DFT results

AlAs [P42/mnm]
functional: PBEsol
remark: doubtful
overall Grueneisen parameter (T = 300 K): 0.385
expt.: AlAs (F-43m): Grüneisen parameter 0.66 (high-temperature value, thermal expansion)